Computed values

Compound; System; Method; Remark; Result
otherwise Cl-passivated Si(001)-(2 × 1) surface; reaction SiH3Cl(g) → SiH3* + Cl* (dissociative adsorption) at the two atoms of one dimer (bare Si and bare Si), slab area 2.36 nm² per cell; HSE06-D3(BJ)//r²SCAN+rVV10 with a ωB97M-V cluster correction; r2SCAN+rVV10 missed its lab check on barriers; "activation barrier (from the adsorbed state) 0.33 eV; transition-state energy (relative to the separated reactants) -0.48 eV; reverse barrier 1.97 eV"
SiO2 (amorphous, dried, strained exposed Si, 1.4 free OH/nm²); reaction O-H* + SiMe3(NMe2) → O-SiMe3* + HNMe2 (SiMe3(NMe2) = (dimethylamino)trimethylsilane), simulation cell cross-section 1.45 nm²; r²SCAN+rVV10; "this method missed its lab check on barriers; one patch of a glass that a learned potential made; the slab has a lower form"; "activation barrier (from the adsorbed state) 1.43 eV; transition-state energy (relative to the separated reactants) -0.43 eV"
hydroxylated (-111) surface of monoclinic HfO2, bearing 2.3 terminal and 2.3 bridging OH groups per square nanometre; "reaction O-Hf(NEtMe)3* → O-HfH(NEtMe)2* + MeN=CHMe (β-hydride elimination; following O-H* + Hf(NEtMe)4 → O-Hf(NEtMe)3* + HNEtMe; the grafted Hf is bonded to two O of the surface), periodic surface cell, 1.31 nm²"; HSE06-D3(BJ)//r²SCAN+rVV10; not checked against measurements; "activation barrier 2.13 eV; reverse barrier (from the adsorbed products) 0.34 eV; overall barrier (largest rise from any state to a later one, desorption included) 2.25 eV"
otherwise hydrogen-terminated 4H-SiC(0001) surface with steps one bilayer high; "reaction C2H2(g) → C2H2* (addition to dangling bonds; one C atom bonds to the bare site) at a bare C atom at a step's edge, neighbouring C site occupied by H, cell area 2.62 nm²"; ωB97M-V//r²SCAN+rVV10 with a CCSD(T) cluster correction; r2SCAN+rVV10 missed its lab check on barriers; "activation barrier (from the adsorbed state) 0.42 eV; transition-state energy (relative to the separated reactants) 0.19 eV; reverse barrier 1.04 eV; overall barrier (largest rise from any state to a later one) 0.42 eV"
bare Cu(111); "reaction SiMe2(tBu)(NMe2) → C8H20NSi* + H* (by C-H scission; SiMe2(tBu)(NMe2) = (tert-butyl)(dimethylamino)dimethylsilane), 0.88 nm² cell"; rev-vdW-DF2//r²SCAN+rVV10; r2SCAN+rVV10 missed its lab check on barriers; "activation barrier (from the adsorbed state) 0.92 eV; transition-state energy (relative to the separated reactants) 0.24 eV"
H/O/TiN(111) with a full O layer on the next-layer N sites and an H:O ratio of 1:3, H sitting on O; reaction O-H* + MoO2Br2 → O-MoOBr2(OH)*, simulation cell cross-section 0.93 nm²; r²SCAN+rVV10; "this method missed its lab check on barriers; crowded by its periodic images; the adsorbed molecule is an ion"; activation barrier (from the adsorbed state) 0.00 eV
otherwise H-covered Si(001)-2×1; "reaction GeCl4(g) → GeCl3* + Cl* (dissociative adsorption; GeCl3 goes to the Si atom and Cl to the Ge atom) at neighbouring atoms of two dimers in one row (bare Si and bare Ge), 2.36 nm² cell"; r²SCAN+rVV10; "this method missed its lab check on barriers; a lower path may exist"; "activation barrier (from the adsorbed state) 0.19 eV; transition-state energy (relative to the separated reactants) -0.19 eV; reverse barrier 2.63 eV; overall barrier (largest rise from any state to a later one) 0.19 eV"
amorphous Al2O3 with 7.2 OH/nm²; "reaction C5H7O2* + H* → Hacac at a full inhibitor layer of acetylacetone (enol) (bound by Hacac + OH* → C5H7O2* + H2O; 3.6 per nm²), simulation cell cross-section 1.11 nm²"; rev-vdW-DF2//r²SCAN+rVV10; "r2SCAN+rVV10 missed its lab check on layers' densities and losses; one patch of a glass that a learned potential made; the slab has a lower form"; "activation barrier 1.21 eV; reaction energy (to the adsorbed products) 0.60 eV; reaction energy (to the separated products) 1.03 eV; desorption energy of the gaseous product 0.43 eV"
amorphous Si3N4 surface with 4.3 NH2 nm⁻² and 4.3 NH nm⁻²; reaction NH2* + benzotriazole → C6H4N3* + NH3, simulation cell cross-section 1.16 nm²; rev-vdW-DF2//r²SCAN+rVV10; "r2SCAN+rVV10 missed its lab check on barriers; its edge-sharing tetrahedra may be unusually reactive; one patch of a glass that a learned potential made; the saddle may be that of another motion; the slab has a lower form"; "activation barrier (from the adsorbed state) 1.13 eV; transition-state energy (relative to the separated reactants) 0.10 eV"
β-Ga2O3(010), hydroxylated, terminal OH 5.8 nm⁻², bridging OH 5.8 nm⁻²; "reaction (O)2GaMe* + H2O → (O)2Ga(OH)* + CH4 (co-reactant's ligand exchange; following O-H* + GaMe3 → O-GaMe2* + CH4 and then O-H* + O-GaMe2* → (O)2GaMe* + CH4; the grafted Ga is bonded to two O and two OH of the surface), periodic surface cell, 1.37 nm²"; rev-vdW-DF2//r²SCAN+rVV10; "r2SCAN+rVV10 missed its lab check on barriers; a higher saddle may lie on the way; a lower path may exist; the barrier may be largely the molecule's release from another site"; "activation barrier (from the adsorbed state) 1.48 eV; transition-state energy (relative to the separated reactants) 0.48 eV; reverse barrier (from the adsorbed products) 1.08 eV"
bare Ge(100), with buckled dimers (p(2×2)); reaction SiH4 → SiH3* + H*, 1.28 nm² cell; optB88-vdW//r²SCAN+rVV10; "r2SCAN+rVV10 missed its lab check on barriers; a lower path may exist"; "activation barrier (from the adsorbed state) 0.74 eV; transition-state energy (relative to the separated reactants) 0.40 eV"